First-principles data

* orthorhombic La3Pt2Cu2Ge4 in Immm: DFT-r2SCAN EFG tensor eigenvalue V_zz for Pt -6.04 ×10²¹ V/m², EFG asymmetry parameter η at the Pt site 0.11
* hexagonal Sr6GaN5 in P63/mcm: HSE06 + spin-orbit coupling Seebeck coefficient along a at zero doping and T = 600 K -883 uV/K, Seebeck coefficient along c at zero doping and T = 600 K -921 uV/K